## Ca2 Ge3 Ni1 Pt4 in P-4m2
optPBE-vdW results
density of states within about 0.4 eV of the Fermi level: 0.636 states/eV per atom

## Fe2 Ni5 in C2/c
MACE-MPA-0 (machine-learned potential) results
volume: 11 Å³/atom

## Au1 Ni1 Y1 in P21/c, (001) surface plane, thickness t = 6.8 Å
r²SCAN+rVV10 results
calculated band gap: 0.0 eV

## Au1 Co1 In6 Ni1 Pd1 in Pm
BEEF-vdW results
remark: doubtful: it includes the strain energy of another functional's geometry
formation energy: -0.1 eV/atom

## Al1 Ir1 Rh1 Ti1 in Imm2
DFT-PBEsol results
bulk modulus: 234 GPa

## Ga5 Rh2 in C2/c, (001) surface plane, thickness t = 3.6 Å
DFT (r2SCAN) results
remark: doubtful: it includes the strain energy of another functional's geometry
surface energy: 1.2 J/m2

## Hf1 In1 Ir2 in I4/mmm, (100) surface plane, thickness t = 4.3 Å
hybrid DFT (HSE06) results
work function: 4.2 eV

## Ca2VN3 in Cmc21
hybrid DFT (HSE06) results
lattice constant a: 10.96 Å
lattice constant b: 6.370 Å
lattice constant c: 5.151 Å

## Rh3Ni2CuAl6 in C2/m
DFT-PBEsol results
remark: without LO-TO splitting
highest zone-center phonon: 370 cm-1

## Mn1 P1 Pt5 in P4/mmm, neutral P(i), 28-atom host supercell
DFT (r2SCAN) results
density of states within about 0.4 eV of the Fermi level: 0.315 states/eV per atom
spin polarisation near the Fermi level: 3.76 %
net spin moment of the cell: 18.19 μB
largest spin moment on one atom: 4.233 μB

## P1 Ru1 Ti1 in P-62m, (10-10) surface plane, thickness t = 16.1 Å
hybrid DFT (HSE06) results
work function: 3.9 eV

## Ca3 Cu2 Mg2 P4 in P-3m1, neutral V(Cu), 33-atom host supercell
DFT (r2SCAN) results
remark: doubtful
net spin moment of the cell: 0.250 μB
largest spin moment on one atom: 0.032 μB